Simulation summary

[HSE06-D3(BJ)//r2SCAN+rVV10] H/Si(100)-(2×1) at one H per dimer atom, reaction Si-H* + RuCpEt(CO)2 → Si-Et* + RuH(C5H5)(CO)2 (RuCpEt(CO)2 = dicarbonyl(cyclopentadienyl)(ethyl)ruthenium), 1.18 nm² cell (remark: r2SCAN+rVV10 missed its lab check on barriers; a lower path may exist): Ea from the adsorbed state = 2.17 eV, transition-state energy relative to the separated reactants = 1.54 eV
[r2SCAN+rVV10] amorphous SiO2 (1.4 free OH per nm²), ligand transfer O* + Hhfac → O-H* + hfac*, which hands hfac to a top Si atom (originally bonded to 4 O), 1.45 nm² cell (remark: not checked against measurements; a higher saddle may lie on the way; one patch of a glass that a learned potential made; the barrier may be largely the molecule's release from another site; the site is in a strained three-membered ring; the surface is metastable, as it has a lower form): intrinsic activation energy (relative to the adsorbed reactant) = 1.03 eV, transition-state energy relative to the separated reactants = -0.04 eV, Ea,overall (largest rise from any state to a later one) = 1.03 eV
[optB88-vdW//r2SCAN+rVV10] amorphous Si3N4 with 4.3×10¹⁴ cm⁻² NH2 and 4.3×10¹⁴ cm⁻² NH, reaction [C2H3O2]* + Mo(C6H6)2 → [C2H3O2]Mo(C6H6)* + C6H6 at a full inhibitor layer of acetic acid (bound by AcOH + NH2* → C2H3O2* + NH3; 4.3 per nm²), less one molecule per cell,, 1.16 nm² cell (remark: not checked against measurements; from a constrained structure, not a true saddle; its edge-sharing tetrahedra may be unusually reactive; one patch of a glass that a learned potential made; the slab has a lower form; the true top may be higher): Ea from the adsorbed state = 0.72 eV
[rev-vdW-DF2 on r2SCAN+rVV10 geometries] non-crystalline Na2Si2O5, reaction Si-O + H2O → Si-OH + H-O of one molecule with one Si-O bond, at one 1.58 Å bond picked as typical, with the attacked Si bonded to 4 O, and the leaving O to 1 Si and 3 Na at angles of 92°, 108° and 132° to the bond (remark: barely checked against measurements; a learned potential made the glass; other bonds change too; probably about 0.2 eV too low, to judge by coupled cluster on molecules; the search is unsure in glasses with a metal; includes the molecule's move from another atom, where it may react more easily; the attacked bond doesn't fully break): activation barrier ΔE‡ referenced to the molecule's most stable precursor state at the bond = 0.75 eV
[RPBE//r2SCAN+rVV10] clean Pt(111), reaction MoO2Cl2 → MoOCl2* + O* (dissociative adsorption), 1.07 nm² cell (remark: r2SCAN+rVV10 missed its lab check on barriers; its electronic state is in doubt; other bonds change too): activation energy from the start of the reaction path = 1.07 eV, transition-state energy relative to the separated reactants = 1.53 eV, activation energy of the reverse reaction = 0.37 eV, Ea,overall (largest energy increase from any state to a later one) = 1.53 eV
[rev-vdW-DF2//r2SCAN+rVV10] native oxide of tungsten, modeled as amorphous WO3 with 4.1 OH per nm², reaction C3H9OSi* + H2 → C3H10OSi + H* at a full inhibitor layer of (dimethylamino)trimethylsilane (bound by SiMe3(NMe2) + H* → SiC3H9* + C2H7N; 2.7 per nm²), 1.46 nm² cell (remark: r2SCAN+rVV10 missed its lab check on layers' densities and losses; one patch of a glass that a learned potential made): Ea from the adsorbed state = 2.30 eV, transition-state energy relative to the separated reactants = 2.22 eV, ΔEr for forming the adsorbed products from the non-interacting reactants = 1.62 eV, overall reaction energy, separated reactants to separated products = 1.72 eV, energy of desorption of the volatile product = 0.10 eV
[ωB97M-V//r2SCAN+rVV10] a-HfO2 (6.7 OH/nm²), reaction O-H* + SiMe3(NMe2) → O-SiMe3* + HNMe2 (SiMe3(NMe2) = (dimethylamino)trimethylsilane), 1.19 nm² cell (remark: r2SCAN+rVV10 missed its lab check on barriers; one patch of a glass that a learned potential made): Ea from the adsorbed state = 0.98 eV, transition-state energy relative to the separated reactants = -0.33 eV
[rev-vdW-DF2//r2SCAN+rVV10] clean (2×2)-reconstructed AlN(000-1) with aluminum adatoms, reaction H2O(g) → OH* + H* (dissociative adsorption; OH goes to the Al adatom and H to the N rest atom) at an adatom and the nearest rest atom (bare Al and bare N), 1.00 nm² cell (remark: r2SCAN+rVV10 missed its lab check on barriers): activation barrier from the adsorbed state = -0.03 eV, transition-state energy relative to the separated reactants = -1.34 eV, activation energy of the reverse reaction = 2.19 eV, Ea,overall (largest energy increase from any state to a later one) = 0.00 eV
[optB88-vdW//r2SCAN+rVV10] bare (100) face of TiN, reaction [C4H7O]* + Ru(tmm)(CO)3 → [C4H7O]Ru(tmm)(CO)2* + CO (Ru(tmm)(CO)3 = tricarbonyl(trimethylenemethane)ruthenium) at a full inhibitor layer of butanal (bound by butanal → C4H7O* + ½ H2; 5.6 per nm²), 1.78 nm² cell (remark: not checked against measurements; an unconfirmed saddle; its electronic state is in doubt): Ea from the adsorbed state = 2.90 eV
[RPBE//r2SCAN+rVV10] (110)-oriented germanium in which every top surface atom carries one H atom, etch step (*Ge)(*GeH)2GeH + H2O(g) → (*Ge)(*GeH)2Ge(OH) + H2(g) (H2O replacing H), 1.36 nm² cell (remark: r2SCAN+rVV10 missed its lab check on barriers): energy barrier from the adsorbed reactants to the transition state = 1.89 eV, transition-state energy relative to the separated reactants = 1.95 eV, reverse barrier from the adsorbed products = 1.82 eV, largest forward energy span between any two states of the reaction profile, including desorption = 1.95 eV
[optB88-vdW//r2SCAN+rVV10] a-Al2O3 (7.2 OH/nm²), reaction GeH4 → GeH3* + H* (with the H going to the surface's O), 1.11 nm² cell (remark: r2SCAN+rVV10 missed its lab check on barriers; includes a surface proton's move; one patch of a glass that a learned potential made; the slab has a lower form): Ea from the adsorbed state = 1.55 eV
[RPBE//r2SCAN+rVV10] Nb(110) with 0.8 F per nm² on its terrace, etch step *NbF2 + *F → NbF3(g) (the Nb is an adatom, and takes F from the terrace), 1.23 nm² cell (remark: not checked against measurements): activation energy Ea = 0.59 eV, reverse barrier from an intermediate = 0.41 eV